{"compound": "Au", "space_group": "Fm-3m", "system": "O migration by the interstitial mechanism, at the highest saddle for diffusion in three dimensions, O next to 6 Au", "method": "r²SCAN", "closest O-Au contact [Å]": 2.16, "separation of the oxygen atom from the closest ideal O-neighboring gold lattice site [Å]": 1.78, "O hop length [Å]": 1.77}